[DFT-r2SCAN] Sc2Au4ZnIn [R-3m]: Sc 3d PDOS at EF (states/eV/Sc atom) = 0.91, Au 5d PDOS at EF (states/eV/Au atom) = 0.084, Zn 3d PDOS at EF (states/eV/Zn atom) = 0.006, In 5s PDOS at EF (states/eV/In atom) = 0.032, In 5p PDOS at EF (states/eV/In atom) = 0.45
[r²SCAN+rVV10] Y8Sb3Te4 [C2/m]: Y 4d PDOS at EF (states/eV/Y atom) = 0.71, Sb 5s PDOS at EF (states/eV/Sb atom) = 0.004, Sb 5p PDOS at EF (states/eV/Sb atom) = 0.094, Te 5s PDOS at EF (states/eV/Te atom) = 0.004, Te 5p PDOS at EF (states/eV/Te atom) = 0.067
[DFT-r2SCAN] BaMnGa2Ge [P4/mmm]: Ba 5d PDOS at EF (states/eV/Ba atom) = 0.44, Mn 3d PDOS at EF (states/eV/Mn atom) = 0.36, Ga 4s PDOS at EF (states/eV/Ga atom) = 0.019, Ga 4p PDOS at EF (states/eV/Ga atom) = 0.18, Ge 4s PDOS at EF (states/eV/Ge atom) = 0.006, Ge 4p PDOS at EF (states/eV/Ge atom) = 0.33
[DFT-r2SCAN] HfFe3P2 [C2/m]: Hf 5d PDOS at EF (states/eV/Hf atom) = 0.39, Fe 3d PDOS at EF (states/eV/Fe atom) = 0.52, P 3p PDOS at EF (states/eV/P atom) = 0.075
[DFT-r2SCAN] Nb2W3Mo2 [R-3m]: Nb 4d PDOS at EF (states/eV/Nb atom) = 0.39, W 5d PDOS at EF (states/eV/W atom) = 0.33, Mo 4d PDOS at EF (states/eV/Mo atom) = 0.33
[DFT-r2SCAN] Hf2ZnSb3 [P-4m2]: Hf 5d PDOS at EF (states/eV/Hf atom) = 0.80, Zn 3d PDOS at EF (states/eV/Zn atom) = 0.014, Sb 5s PDOS at EF (states/eV/Sb atom) = 0.010, Sb 5p PDOS at EF (states/eV/Sb atom) = 0.22
[DFT-r2SCAN] Y4Pt2O [P2_1/m]: Y 4d PDOS at EF (states/eV/Y atom) = 0.89, Pt 5d PDOS at EF (states/eV/Pt atom) = 0.12, O 2p PDOS at EF (states/eV/O atom) = 0.040
[DFT-r2SCAN] V12RuGa3 [Pmmm]: V 3d PDOS at EF (states/eV/V atom) = 1.29, Ru 4d PDOS at EF (states/eV/Ru atom) = 0.25, Ga 4s PDOS at EF (states/eV/Ga atom) = 0.021, Ga 4p PDOS at EF (states/eV/Ga atom) = 0.20